Computed values

Formula & Symmetry & Theory & Density of states within about 0.4 eV of the Fermi level [states/eV per atom] \\
\hline
La$_6$HfSc$_2$ & Immm, #71 & HSE06 & 1.132 \\